{"compound": "Ag2CaSrI6", "space_group": "R-3", "method": "r2SCAN+rVV10", "energy of formation [eV/atom]": -1.2}
{"compound": "CoNbP2", "space_group": "P-6m2", "method": "DFT (PBEsol)", "energy of formation [eV/atom]": -0.9}
{"compound": "Cs5SiP3", "space_group": "Pnma", "method": "r2SCAN+rVV10", "energy of formation [eV/atom]": -0.6}
{"compound": "Bi2Pd2Ba3S", "space_group": "P63/mmc", "method": "DFT (r2SCAN)", "energy of formation [eV/atom]": -1.2}
{"compound": "Rb2NaErF6", "space_group": "Fm-3m", "method": "DFT (r2SCAN)", "energy of formation [eV/atom]": -3.6}
{"compound": "IrLi2N", "space_group": "P6/mmm", "method": "DFT (r2SCAN)", "energy of formation [eV/atom]": -0.3}
{"compound": "AuCoO2", "space_group": "P63/mmc", "method": "r2SCAN+U", "energy of formation [eV/atom]": -0.9}
{"compound": "SnMgLi2Te4", "space_group": "I-4", "method": "DFT (r2SCAN)", "energy of formation [eV/atom]": -0.8}
{"compound": "ThSi2-type YSi2", "space_group": "I41/amd", "method": "DFT (r2SCAN)", "energy of formation [eV/atom]": -0.6}
{"compound": "WNa2O4", "space_group": "C2/c", "observed": "WNa2O4 (Fd-3m): formation enthalpy -370.2 kcal/mol (298 K)", "method": "r2SCAN+rVV10", "energy of formation [eV/atom]": -2.3}
{"compound": "InZnSr", "space_group": "P63/mmc", "method": "DFT (r2SCAN)", "energy of formation [eV/atom]": -0.4}
{"compound": "Au2CuKS2", "space_group": "P21/m", "method": "DFT (r2SCAN)", "energy of formation [eV/atom]": -0.5}
{"compound": "InPt2Lu", "space_group": "Fm-3m", "method": "DFT (r2SCAN)", "energy of formation [eV/atom]": -1.0}
{"compound": "Hf3ThO8", "space_group": "P-42m", "method": "DFT (r2SCAN)", "energy of formation [eV/atom]": -3.8}
{"compound": "In2Zn2N3F", "space_group": "P-4m2", "method": "r2SCAN+rVV10", "energy of formation [eV/atom]": -0.6}
{"compound": "LaAuSb", "space_group": "P63/mmc", "method": "DFT (r2SCAN)", "energy of formation [eV/atom]": -1.1}
{"compound": "Sn2K3GeSb3", "space_group": "P3m1", "method": "r2SCAN+rVV10", "energy of formation [eV/atom]": -0.4}
{"compound": "Cs2Y2Se3O13", "space_group": "C2/c", "method": "DFT (r2SCAN)", "energy of formation [eV/atom]": -1.8}
{"compound": "HgRa4", "space_group": "I4/m", "method": "DFT (r2SCAN)", "energy of formation [eV/atom]": -0.2}
{"compound": "NaNO3", "space_group": "R32", "observed": "NaNO3 (R-3c): formation enthalpy -467.9 kJ/mol (298 K)", "method": "DFT (r2SCAN)", "energy of formation [eV/atom]": -1.0}
{"compound": "La3GeI5", "space_group": "P21/m", "method": "HSE06+D3", "energy of formation [eV/atom]": -1.5}
{"compound": "CsBrF2", "space_group": "R-3m", "method": "r2SCAN+rVV10", "energy of formation [eV/atom]": -1.9}
{"compound": "Li2SiTe3", "space_group": "Cmc21", "method": "r2SCAN+rVV10", "energy of formation [eV/atom]": -0.6}
{"compound": "Pt4Y5", "space_group": "Pnma", "method": "DFT (r2SCAN)", "energy of formation [eV/atom]": -1.2}
{"compound": "Pd2CaGe2", "space_group": "I4/mmm", "method": "DFT (r2SCAN)", "energy of formation [eV/atom]": -0.7}
{"compound": "Rh3SrB2", "space_group": "P6/mmm", "method": "DFT (r2SCAN)", "energy of formation [eV/atom]": -0.6}
{"compound": "RbYSe4", "space_group": "P4/nbm", "method": "r2SCAN+rVV10", "energy of formation [eV/atom]": -1.4}
{"compound": "Zr6RhPb2", "space_group": "P-62m", "method": "DFT (r2SCAN)", "energy of formation [eV/atom]": -0.4}
{"compound": "Cd5Te4Cl2", "space_group": "P-4m2", "method": "r2SCAN+rVV10", "energy of formation [eV/atom]": -0.7}
{"compound": "NbNaO2", "space_group": "P-6m2", "method": "r2SCAN+rVV10", "energy of formation [eV/atom]": -2.5}
{"compound": "SrPF7", "space_group": "P21/c", "method": "DFT (r2SCAN)", "energy of formation [eV/atom]": -3.3}
{"compound": "Na2PdP2O7", "space_group": "P-1", "method": "r2SCAN+rVV10", "energy of formation [eV/atom]": -2.1}